First-principles data

trigonal LiRhSeS (P3m1, #156), temperature: 300, bands: hse06, carriers: holes, doping: 19 by AMSET without the carriers' screening of phonons (r²SCAN's bands fitted to HSE06's, with spin-orbit coupling) => mobility of holes at 300 K by AMSET 46 cm²/(V s), mobility of holes at 300 K by AMSET along the second-best axis 53 cm²/(V s), share of polar phonons in the pure crystal's scattering of holes at 300 K 82 %, rate at which polar phonons scatter holes in the pure crystal at 300 K 30.1 per ps, mobility with 10¹⁹ holes per cm³ at 300 K by AMSET 28 cm²/(V s), conductivity with 10¹⁹ holes per cm³ at 300 K by AMSET 44 S/cm
ZnGa2GeN4 (P-42m), temperature: 300, carriers: holes, doping: 19 by AMSET in r²SCAN with spin-orbit coupling => mobility of holes at 300 K by AMSET 173 cm²/(V s), Seebeck coefficient with 10¹⁹ holes per cm³ at 300 K by AMSET 258 μV/K, peak power factor with holes at 300 K by AMSET 13.6 μW/(cm K²)
NaCuO2 (C2/m) by AMSET (r²SCAN's bands fitted to HSE06's, with spin-orbit coupling) => mobility of holes at 300 K by AMSET 5 cm²/(V s), peak power factor with holes at 300 K by AMSET 12.1 μW/(cm K²), Seebeck coefficient with 10¹⁹ holes per cm³ at 300 K by AMSET 471 μV/K, conductivity with 10¹⁹ holes per cm³ at 300 K by AMSET 5 S/cm, peak figure of merit with holes at 300 K for an assumed lattice 0.24, mobility of holes at 300 K by AMSET along the second-best axis 4 cm²/(V s)
Li6BeO4 (Pban), temperature: 300, bands: hse06, carriers: holes, doping: 19 by AMSET (r²SCAN's bands fitted to HSE06's, with spin-orbit coupling) => mobility of holes at 300 K by AMSET 4 cm²/(V s), mobility of holes at 300 K by AMSET along the second-best axis 4 cm²/(V s), share of polar phonons in the pure crystal's scattering of holes at 300 K 96 %, rate at which polar phonons scatter holes in the pure crystal at 300 K 176.9 per ps, mobility with 10¹⁹ holes per cm³ at 300 K by AMSET 4 cm²/(V s), conductivity with 10¹⁹ holes per cm³ at 300 K by AMSET 7 S/cm
rocksalt silver iodide, temperature: 300, carriers: holes, doping: 19 by AMSET in r²SCAN with spin-orbit coupling => mobility of holes at 300 K by AMSET 23 cm²/(V s), Seebeck coefficient with 10¹⁹ holes per cm³ at 300 K by AMSET 308 μV/K, peak power factor with holes at 300 K by AMSET 26.9 μW/(cm K²)
CuZn2AlS4 (I-4), temperature: 300, bands: hse06, carriers: holes, doping: 19 by AMSET (r²SCAN's bands fitted to HSE06's, with spin-orbit coupling) => mobility of holes at 300 K by AMSET 30 cm²/(V s), mobility of holes at 300 K by AMSET along the second-best axis 32 cm²/(V s), share of polar phonons in the pure crystal's scattering of holes at 300 K 93 %, rate at which polar phonons scatter holes in the pure crystal at 300 K 55.2 per ps, mobility with 10¹⁹ holes per cm³ at 300 K by AMSET 21 cm²/(V s), conductivity with 10¹⁹ holes per cm³ at 300 K by AMSET 34 S/cm
PdGeS3 (Pmma), temperature: 300, carriers: holes, doping: 19 by AMSET in r²SCAN => mobility of holes at 300 K by AMSET 58 cm²/(V s), Seebeck coefficient with 10¹⁹ holes per cm³ at 300 K by AMSET 287 μV/K, peak power factor with holes at 300 K by AMSET 8.2 μW/(cm K²)
pyrite-type magnesium ditelluride (Pa-3, #205) by AMSET in r²SCAN with spin-orbit coupling => mobility of holes at 300 K by AMSET 53 cm²/(V s), peak power factor with holes at 300 K by AMSET 76.6 μW/(cm K²), Seebeck coefficient with 10¹⁹ holes per cm³ at 300 K by AMSET 424 μV/K